Calculations on the recoil ejection of Br from the surface of hydroxylated monoclinic HfO2(001), with 7.6 bridging OH per nm², then modified (OH replaced by Br: 3.8 per nm²) (Br sitting 0.87 Å below the top atom, 2-fold coordinated to substrate Hf, kicked straight out along the normal, lateral cell area 1.06 nm², 0 K) with r2SCAN molecular dynamics (remark: not checked against measurements; the fragment may still share charge with the slab where its flight was stopped; from the kinematics of one elastic head-on hit from behind, so not a sputtering threshold) yield a He ion energy required to give the threshold recoil in a head-on elastic collision of 33.8 eV, a Ne ion energy required to give the threshold recoil in a head-on elastic collision of 9.53 eV, an Ar ion energy required to give the threshold recoil in a head-on elastic collision of 6.91 eV, a Kr ion energy required to give the threshold recoil in a head-on elastic collision of 6.14 eV, a Xe ion energy required to give the threshold recoil in a head-on elastic collision of 6.52 eV and an electron energy at which the maximum energy transfer T_max equals the threshold recoil energy of 189 keV.
With r2SCAN+rVV10, we obtain for a gain peak (mostly the N-H stretch of NH bonded to C and two Co) in the infrared difference spectrum (after less before, reacting groups only, field normal to the surface, 20 cm-1 line width) of the step aniline → NHPh* + H* (aniline dissociates at a bond to H) on bare Co(0001) (0.8 nm² cell) (remark: not checked against measurements; the product may have lower forms) an increase in I_IR per cell, reported as one line of the same peak amplitude of 1.2 km/mol.
With ωB97M-V/SMD//B3LYP-D4, we obtain for the second intermediate in the aqueous cleavage of the Si-Si bond of Si(OH)F-Si on an edge of a ten-atom cage cut from silicon and capped with H, as on a (100) face (a cluster model of silicon) by NH2O⁻ (3 further explicit waters, etchant at 1 mol/L, associative path; at this point: with the bond broken and a new group on the center) an intrinsic atomic orbital (IAO) charge on the Si center of 1.60 e and an IAO charge on the leaving Si of -0.39 e.
Calculations on KTO [No. 221] (cubic perovskite structure, relaxed shear deformation along [110] on (001)) with r²SCAN yield a volumetric strain at a shear strain of 1.4% of 0.0 % and a volumetric strain at a shear strain of 3.5% of 0.0 %.
With PBEsol, we obtain for a-Co20Si80 (quenched from the melt, started from a ferromagnetic spin configuration) (remark: not fully relaxed; a learned potential made the glass) a N(E_F) of 0.34 states/(eV atom).
Calculations on an isolated In adatom at the A step of stepped Hf(0001) (square microfacet) with r2SCAN+rVV10 (remark: this method missed its lab check on metal adatoms; the program warned about an electronic state; the slab's magnetism may be an artefact) yield an adsorption energy at the base of the step, with respect to an isolated atom (negative means binding) of -3.868 eV.
With HSE06 on r2SCAN geometries, we obtain for a Zn atom (neighbours O at 1.88, 1.89 and 2.02 Å; nearest metal Zn at 2.97 Å; 2.39 Å from the defect) at an O vacancy (charge +2; the missing O was bonded to 2 In and 2 Zn; nearest metals Zn at 2.4 Å, In at 2.6 Å, Zn at 2.6 Å, In at 2.7 Å and In at 3.3 Å) in amorphous indium gallium zinc oxide with an atomic ratio of In:Ga:Zn = 5:1:3 (remark: such values missed their lab check; a learned potential made the glass; includes a lasting rearrangement of the glass) an electric quadrupole interaction constant C_Q(⁶⁷Zn) of 49.9 MHz and a quadrupolar asymmetry parameter η_Q of 0.74.
With r2SCAN+rVV10, we obtain for a shorted capacitor of polar (Pca21) HfO2 (111) between Ru(0001) electrodes (6 cation planes thick, hcp Ru strained to fit the film, abrupt single-domain model, polarization counted from cubic fluorite, with 1/2 H added for each outermost cation at its top interface) (remark: not checked against measurements; such voltages were far off in lab checks, mostly with the wrong sign) a built-in potential at zero displacement field (top minus bottom electron barrier) of 0.02 V.
With ωB97X-D3(BJ), we obtain for the transition state of the gas-phase protolysis Sc(MeCp)3 + CH3OH → Sc(CH3O)(MeCp)2 + MeCpH (singlet path; MeCpH: 1-methylcyclopentadiene) a H···C separation in the nascent bond of 1.35 angstrom and a MBO(H···C) for the bond being formed of 0.53.
With G0W0@ωB97X-D3(BJ)//ωB97X-D3(BJ), we obtain for gaseous C2Cl4 (name: tetrachloroethylene) a binding energy of occupied level 7 counted down from the HOMO, degenerate levels counted once of 14.9 eV, a binding energy of occupied level 8 counted down from the HOMO, degenerate levels counted once of 15.4 eV, a binding energy of occupied level 9 counted down from the HOMO, degenerate levels counted once of 17.1 eV and a binding energy of occupied level 10 counted down from the HOMO, degenerate levels counted once of 18.7 eV.
With r²SCAN, we obtain for an O atom (bonded to 3 In; 3.06 Å from the defect) at interstitial H (charge +1; as a hydroxyl; nearest metals Zn at 2.4 Å, In at 2.6 Å, In at 2.7 Å, In at 2.8 Å and Zn at 2.8 Å) in amorphous In-Zn oxide (In:Zn = 5:1) (remark: not checked against measurements; a learned potential made the glass; without the cell's charged background, about 0.2 eV higher per unit of positive charge; with the core hole its sign may differ) an initial-state O 1s core-level shift (CLS) from the mean O binding energy in the defect-free film of -0.45 eV and an O 1s BE shift (initial state only, same atom, defective minus pristine) of 0.05 eV.
Calculations on V_O–S complex near the a-HfO2/a-In3GaZn2O8 interface (0.1 Å from interface 1 on the amorphous HfO2 side) with HSE06 (remark: one site in one model; the glass itself may hold the carrier; the defect moves or rebonds away from this site; includes a wider rearrangement of the stack; its depth differs with its charge; this method missed its lab check) yield a thermodynamic charge-state transition energy (+6/+4) measured from the valence band top of amorphous In3GaZn2O8 of 1.28 eV and a thermodynamic charge-state transition energy (+4/0) measured from the valence band top of amorphous In3GaZn2O8 of 1.67 eV.
Calculations on an ordered monolayer of the carboxylic acid C12H25NO2 (R-COOH → RCOO* + ½ H2, R = 11-aminoundecyl) on bare Ni(111) (5.5 molecules per nm², 2 per cell) with r2SCAN+rVV10 on rev-vdW-DF2 geometries (remark: not checked against measurements) yield a ΔE_rxn per molecule (vs uncoated surface + gas, negative if favourable) of -2.15 eV and a work function of the surface without the monolayer of 5.02 eV.
With HSE06, we obtain for a titanium–lanthanum defect pair (Ti_Hf–La_Zr) in ordered Hf0.5Zr0.5O2 [No. 7] (polar orthorhombic phase, Hf and Zr in alternate (001) planes, charge -2, spin 1/2, about C1 symmetry, nucleus: La with 8 O at 2.21 to 2.83 Å, part of the defect, 3.58 Å from the atom with the most spin) (remark: hardly checked against measurements for such a metal; the isotropic part lacks core polarization) a smallest-magnitude principal value of the HFC tensor A(¹³⁹La) of -2.59 MHz, a middle eigenvalue of the ¹³⁹La hyperfine interaction tensor (ordered by absolute value) of -3.19 MHz and a ¹³⁹La A-tensor principal component (largest in magnitude) of -3.50 MHz.
Calculations on a Si DB backed by three O atoms near the Si0.75Ge0.25(110)/SiO2 interface, Si0.75Ge0.25 strained to Si (4.3 Å into the amorphous SiO2 from interface 2, total charge 0, reaction: Si-H + HCl → Si-Cl + H2) with RPBE (remark: one path at one site in one model; the reactants have a lower arrangement; not checked against measurements) yield an activation energy of the forward reaction of 0.88 eV and a reaction energy ΔE_r (E_FS − E_IS) of -1.61 eV.
With r2SCAN-D4/SMD//B3LYP-D4, we obtain for water-induced Si–N bond scission in aqueous Si(NH2)3-N(CH3)SiH3 (a molecular model of SiCN) (pure water, 3 explicit water molecules added, via the associative pathway) (remark: this method missed its lab check) a relative free energy ΔG of the adduct INT3 at 25 °C with the separated reactants as reference of -5.9 kJ/mol, a free energy of the adduct INT4 relative to the isolated reactants at 25 °C of 16.6 kJ/mol and a Gibbs energy change from the separated reactants to the fifth transition state (Si–N bond rupture) at 25 °C of 22.0 kJ/mol.
Calculations on gallium interstitial in amorphous ZrO2 (midgap Fermi level) with DD-PBE0 on r2SCAN geometries (remark: not checked against measurements; a learned potential made the glass) yield an energetically favored charge state of 3 e.
With PBEsol, we obtain for the ferroelectric orthorhombic phase of ZrO2 with 12.5% Ce on cation sites, the dopants filling neighbouring cation layers perpendicular to [100] one after another (Zr28Ce4O64 supercell, zero stress) a mean strain-clamped static permittivity, electronic plus ionic of 29.3, a long-axis (a) static dielectric constant, strain-clamped of 24.6, a clamped static relative permittivity along b of 31.1 and a static dielectric constant parallel to the polarization axis c at constant strain of 32.2.
Calculations on an In atom (with a share of the trapped electrons; neighbours O at 2.16, 2.19, 2.20 and 2.30 Å; nearest metal In at 2.77 Å; 4.82 Å from the defect) at interstitial H (charge -1; as a hydroxyl; nearest metals In at 2.4 Å, In at 2.5 Å, In at 2.5 Å, In at 2.6 Å and Ga at 3.0 Å) in amorphous In-Ga oxide (In:Ga = 2:1) with r²SCAN (remark: a learned potential made the glass; metals trap two of the electrons, and in HSE06 such forms are almost never as stable as charge +1; includes a lasting rearrangement of the glass) yield an additional s electron count in the atom's sphere compared with its defect-free value of 0.13.
Calculations on an indium interstitial defect in zircon (ZrSiO4) (lowest-energy structure on the migration pathway) with r²SCAN (remark: a rival form or path lies close; not checked against measurements) yield a lowest eigenvalue of the elastic dipole tensor in charge state +3, with the Fermi level at the VBM (positive for lattice expansion) of 20.7 eV, a median eigenvalue of P_ij for q = +3 and E_F = E_v (positive = lattice expansion) of 23.9 eV and a highest principal component of the elastic dipole tensor, P_max (charge state +3, Fermi level at the valence band maximum, positive for expansion of the host) of 35.6 eV.
With PBEsol on HSE06 geometries, we obtain for a vacancy–yttrium defect pair (V_N–Y_Al) in wurtzite aluminum nitride [No. 186] (charge 0, spin 1/2, about Cs symmetry, nucleus: Al with 4 N at 1.88 to 1.93 Å, 4.78 Å from the atom with the most spin) (remark: the isotropic part lacks core polarization) a ²⁷Al isotropic hyperfine coupling constant of 9.55 MHz and an axial part b of the aluminum-27 hyperfine interaction (A∥ = A_iso + 2b) of 0.99 MHz.
With ωB97M-V//ωB97X-D3(BJ), we obtain for the gas-phase conversion of SiH3N(CH3)2 to PH2SiH3 via protonolysis by PH3 with release of HN(CH3)2 a κ_Eckart (highest TS, 100 °C) of 1.1, a κ_Eckart (highest TS, 200 °C) of 1, a κ_Eckart (highest TS, 300 °C) of 1 and a κ_Eckart (highest TS, 400 °C) of 1.
Calculations on a vacancy–zirconium defect pair (V_Si–Zr_Si) in α-quartz silica [No. 154] (μ_tot(q = 0) = 0 μB, μ_tot(q = -1) = 1 μB) with r²SCAN (remark: a lower electronic state was found; one vibration describes it poorly; such values missed their lab check) yield a Huang–Rhys factor in charge state 0, starting from the geometry of charge state -1 of 45, an energy of the effective phonon mode at charge 0, 1D configuration coordinate for the 0/-1 transition of 30 meV, a Huang–Rhys factor in charge state -1, starting from the geometry of charge state 0 of 170 and an energy of the effective phonon mode at charge -1, 1D configuration coordinate for the 0/-1 transition of 24 meV.
With r2SCAN+rVV10 on rescaled rev-vdW-DF2 geometries, we obtain for a substitutional Ni impurity at a lattice site 2.5 Å beneath the (111) surface of Mo (remark: the same calculation in rev-vdW-DF2 missed its lab check on pure metals) a substitutional incorporation energy of Ni from its ferromagnetic elemental solid, with the displaced Mo placed in solid Mo of 1.12 eV and an energy of segregation from the corresponding site 5.2 Å deep to this site (negative if favorable) of -0.08 eV.